Simulation summary

Task: estimate the PBEsol result for Nb2VCr (P4/mmm).
Answer: elastic modulus C13 145.6 GPa, elastic modulus C33 306.5 GPa, elastic modulus C44 12.01 GPa, ν (Hill average) 0.430, polycrystalline longitudinal sound velocity 5.459 km s⁻¹ and shear sound speed (polycrystalline) 1.913 km s⁻¹

Task: estimate the PBEsol result for PdAuSb2 (palladium gold antimonide) (P-3m1, No. 164) (under 2 GPa pressure).
Answer: elastic modulus C13 84.45 GPa, elastic modulus C33 201.6 GPa, elastic modulus C44 25.18 GPa, ν (Hill average) 0.412, polycrystalline longitudinal sound velocity 3.719 km s⁻¹ and shear sound speed (polycrystalline) 1.438 km s⁻¹

Q: What does PBEsol give for the Ti-Ta-Fe compound TiTa4Fe5 (P4/mmm, No. 123)?
A: The elastic modulus C13 is 173.9 GPa, the elastic modulus C33 is 358.4 GPa, the elastic modulus C44 is 70.50 GPa, the maximum local spin moment is 1.130 Bohr magnetons, the ν (Hill average) is 0.351 and the polycrystalline longitudinal sound velocity is 5.105 km s⁻¹.

Q: What does HISS+SOC give for BaTl2Se2O8 (R-3m, No. 166)?
A: The elastic modulus C13 is 16.78 GPa, the elastic modulus C33 is 41.04 GPa, the elastic modulus C44 is 9.89 GPa, the ν (Hill average) is 0.418, the polycrystalline longitudinal sound velocity is 2.319 km s⁻¹ and the shear sound speed (polycrystalline) is 0.869 km s⁻¹.

Q: What does HSE06 give for RaSrSTe (R3m, No. 160)?
A: The elastic modulus C13 is 26.08 GPa, the elastic modulus C33 is 61.33 GPa, the elastic modulus C44 is 28.54 GPa, the ν (Hill average) is 0.257, the polycrystalline longitudinal sound velocity is 3.490 km s⁻¹ and the shear sound speed (polycrystalline) is 1.997 km s⁻¹.

Q: What does PBEsol give for MgCdZnSe3 (P63mc) (at 6 GPa)?
A: The elastic modulus C13 is 63.93 GPa, the elastic modulus C33 is 119.0 GPa, the elastic modulus C44 is 9.02 GPa, the ν (Hill average) is 0.427, the polycrystalline longitudinal sound velocity is 4.261 km s⁻¹ and the shear sound speed (polycrystalline) is 1.523 km s⁻¹.

Q: What does vdW-DF give for the Co-Au-Sn compound CoAuSn2 (P-3m1, No. 164)?
A: The elastic modulus C13 is 56.13 GPa, the elastic modulus C33 is 152.0 GPa, the elastic modulus C44 is 38.79 GPa, the ν (Hill average) is 0.329, the polycrystalline longitudinal sound velocity is 3.613 km s⁻¹ and the shear sound speed (polycrystalline) is 1.825 km s⁻¹.

Q: What does PBEsol give for LuYAsSb (R3m, No. 160)?
A: The elastic modulus C13 is 55.28 GPa, the elastic modulus C33 is 118.8 GPa, the elastic modulus C44 is 66.17 GPa, the ν (Hill average) is 0.245, the polycrystalline longitudinal sound velocity is 4.240 km s⁻¹ and the shear sound speed (polycrystalline) is 2.464 km s⁻¹.

Q: What does r2SCAN give for the Mn-Co-Pd compound MnCo4Pd4 (I4/mmm, No. 139)?
A: The elastic modulus C13 is 151.3 GPa, the elastic modulus C33 is 220.9 GPa, the elastic modulus C44 is 90.93 GPa, the maximum local spin moment is 4.065 Bohr magnetons, the ν (Hill average) is 0.341 and the polycrystalline longitudinal sound velocity is 5.059 km s⁻¹.

Task: estimate the r2SCAN result for AlNiO3 (aluminum nickel oxide) (R3c, No. 161) (keeping the TiNiO3 lattice).
Answer: elastic modulus C13 37.92 GPa, elastic modulus C33 277.9 GPa, elastic modulus C44 39.03 GPa, maximum local spin moment 1.022 Bohr magnetons, ν (Hill average) 0.297 and polycrystalline longitudinal sound velocity 6.618 km s⁻¹

Q: What does PBEsol give for the Y-Pd-Mn-Al compound Y2PdMn3Al4 (P-4m2, No. 115)?
A: The elastic modulus C13 is 78.10 GPa, the elastic modulus C33 is 127.9 GPa, the elastic modulus C44 is 47.46 GPa, the maximum local spin moment is 3.131 Bohr magnetons, the ν (Hill average) is 0.338 and the polycrystalline longitudinal sound velocity is 4.931 km s⁻¹.

Task: estimate the r2SCAN result for RbBeSb (rubidium beryllium antimonide) (P63/mmc, No. 194).
Answer: elastic modulus C13 7.69 GPa, elastic modulus C33 51.62 GPa, elastic modulus C44 15.15 GPa, ν (Hill average) 0.203, polycrystalline longitudinal sound velocity 4.020 km s⁻¹ and shear sound speed (polycrystalline) 2.455 km s⁻¹

Task: estimate the r2SCAN result for In2Al4As5P (P3m1, No. 156).
Answer: elastic modulus C13 34.77 GPa, elastic modulus C33 152.0 GPa, elastic modulus C44 31.18 GPa, ν (Hill average) 0.271, H_V (empirical estimate) 5.815 GPa and polycrystalline longitudinal sound velocity 5.368 km s⁻¹

Q: What does PBEsol give for LiBGeS4 (I-4)?
A: The elastic modulus C13 is 38.65 GPa, the elastic modulus C33 is 62.07 GPa, the elastic modulus C44 is 33.60 GPa, the ν (Hill average) is 0.281, the polycrystalline longitudinal sound velocity is 5.171 km s⁻¹ and the shear sound speed (polycrystalline) is 2.855 km s⁻¹.

Task: estimate the PBEsol result for Mg2BeCd3S6 (magnesium beryllium cadmium sulfide) (P3m1, No. 156).
Answer: elastic modulus C13 46.53 GPa, elastic modulus C33 115.9 GPa, elastic modulus C44 15.70 GPa, ν (Hill average) 0.376, polycrystalline longitudinal sound velocity 4.838 km s⁻¹ and shear sound speed (polycrystalline) 2.157 km s⁻¹

Q: What does r2SCAN give for Pd2AsTe (P-6m2, No. 187)?
A: The elastic modulus C13 is 94.60 GPa, the elastic modulus C33 is 155.6 GPa, the elastic modulus C44 is 20.77 GPa, the ν (Hill average) is 0.413, the polycrystalline longitudinal sound velocity is 4.079 km s⁻¹ and the shear sound speed (polycrystalline) is 1.568 km s⁻¹.